Compound; Symmetry; Method; Formation energy [eV/atom]
TaIrAl; Imma; HSE06 hybrid DFT; -0.72
strontium zinc oxide Sr2Zn3O5; Immm; DFT (PBEsol); -1.94